First-principles data

* germanium dangling bond back-bonded to three O atoms with an H atom added, near the interface of GeO2 on germanium(111), 5.9 Å from interface 2 on the amorphous GeO2 side: r2SCAN meta-GGA (remark: one site in one model; its depth differs with its charge; a lower structure may be missing; not checked against measurements) binding energy (positive if bound) relative to interstitial H 4.7 Å into the amorphous GeO2 (Fermi level at the VBM of Ge) 1.08 eV, binding energy (positive if bound) relative to interstitial H 4.7 Å into the amorphous GeO2 (Fermi level at mid-gap of Ge) 1.34 eV